Computed values

Formula  Space group  Theory  Mean distance between the boron site and the 6 closest atoms [Å]
Ti$_{3}$B$_{2}$O  C2/m, monoclinic  r2SCAN  2.215